Computed values

## AlOCl (aluminium oxychloride), neutral chlorine vacancy in a sheet, 24-atom supercell
HISS results
calculated energy separation between the highest filled and lowest empty states: 2.804 eV
total magnetization of the cell: 1 Bohr magnetons
largest atomic spin magnetic moment: 0.142 Bohr magnetons

## tavorite-type LiFeSO₄F, tellurium substituting for sulfur, substituted fraction x = 1/4
HISS results
calculated energy separation between the highest filled and lowest empty states: 2.236 eV
total magnetization of the cell: 2 Bohr magnetons
largest atomic spin magnetic moment: 4.128 Bohr magnetons

## CoVO₄ in C2/m, #12, hafnium substituting for vanadium, substituted fraction x = 1/6
MS-B86bl results
calculated energy separation between the highest filled and lowest empty states: 0.289 eV

## Mg₂AgAlTe₄ in I4̄2m, #121, antimony substituting for tellurium, substituted fraction x = 1/20
revM06 results
calculated energy separation between the highest filled and lowest empty states: 2.523 eV
total magnetization of the cell: 1 Bohr magnetons
largest atomic spin magnetic moment: 0.452 Bohr magnetons

## rhombohedral bismuth ferrite in R3c, #161, zirconium substituting for iron, substituted fraction x = 1/8
r2SCAN0 results
calculated energy separation between the highest filled and lowest empty states: 1.833 eV
total magnetization of the cell: 4 Bohr magnetons
largest atomic spin magnetic moment: 4.174 Bohr magnetons

## orthorhombic silicon diselenide, molybdenum substituting for silicon, substituted fraction x = 1/12
r2SCANh results
calculated energy separation between the highest filled and lowest empty states: 1.215 eV

## In₄Al₃As₄Sb₃ in Imm2, #44, neutral arsenic vacancy (site 3 of 4), 28-atom supercell
r²SCAN results
calculated energy separation between the highest filled and lowest empty states: 0.000 eV

## Ga₄PAs₂Sb in P4̄2m, #111, germanium substituting for arsenic, substituted fraction x = 1/8
GGA-PBEsol results
calculated energy separation between the highest filled and lowest empty states: 0.000 eV

## AgCuS (silver copper sulfide) in Cmcm, #63, bromine substituting for sulfur, substituted fraction x = 1/8
r2SCAN+D3(BJ)+SOC results
calculated energy separation between the highest filled and lowest empty states: 0.000 eV

## Ba₂LaRuO₆ in P1̄, #2, lutetium substituting for barium, x_Lu = 25%
GGA-PBEsol results
remark: not the ground state
calculated energy separation between the highest filled and lowest empty states: 0.000 eV

## Ga₆Al₂AsSb₇ in P3m1, #156, neutral gallium vacancy (site 2 of 6), 48-atom supercell
GGA-PBEsol results
calculated energy separation between the highest filled and lowest empty states: 0.000 eV

## In2GaAlTe4 in I-42m
r2SCAN+rVV10 results
calculated energy separation between the highest filled and lowest empty states: 0.000 eV

## In₅AlAs₅Sb in P3m1, #156, neutral arsenic vacancy (site 1 of 5), 36-atom supercell
OFR2 results
calculated energy separation between the highest filled and lowest empty states: 0.000 eV

## Sn5Ge3Si6 in P1
GGA-PBEsol results
calculated energy separation between the highest filled and lowest empty states: 0.000 eV

## Ge7Si5 in Pm, neutral Si vacancy (site 2 of 5), 24-atom cell
r²SCAN results
calculated energy separation between the highest filled and lowest empty states: 0.000 eV

## Sn3GeO5 in P21, neutral Sn vacancy (site 2 of 3), 36-atom cell
GGA-PBEsol results
calculated energy separation between the highest filled and lowest empty states: 0.933 eV